First-principles data

- Pd_Co in CoSi(100) (Co/Si-terminated, site depth 4.3 Å): BEEF-vdW on rescaled rev-vdW-DF2 geometries (remark: the same calculation in rev-vdW-DF2 missed its lab check on pure metals; the clean slab may be magnetic) E_sub (Pd from Pd(s), Co to FM Co(s)) 0.85 eV
- one Zr atom filling a single Si vacancy 3.3 Å beneath the Ni/Si-terminated (010) facet of NiSi, axes b < a < c: rev-vdW-DF2 (remark: this method missed its lab check on pure metals; metastable, as a structure with a displaced host atom lies lower) Zr_Si defect formation energy with chemical potentials from solid Zr and solid Si 0.48 eV, segregation energy relative to the equivalent site 5.0 Å below the surface (negative if this site is favored) -0.45 eV